Q: What does PET-OMAD-S (machine-learned potential) give for Ge2SnTe2S2 (Cm)?
A: The polycrystalline shear wave velocity is 1.631 km/s and the Debye temperature Θ_D from the average sound velocity is 186.2 K.

Q: What does DFT (PBEsol) give for HgCa2O2Cl2 (C2/m)?
A: The polycrystalline shear wave velocity is 2.084 km/s and the Debye temperature Θ_D from the average sound velocity is 255.1 K.

Q: What does PET-OMAD-S+D3(BJ) (machine-learned potential) give for CsNaK4I6 (C2/m)?
A: The polycrystalline shear wave velocity is 1.319 km/s and the Debye temperature Θ_D from the average sound velocity is 128.3 K.

Task: estimate the DFT (PBEsol) result for GaTlCu2Se4 (I-4).
Answer: polycrystalline shear wave velocity 1.917 km/s and Debye temperature Θ_D from the average sound velocity 224.2 K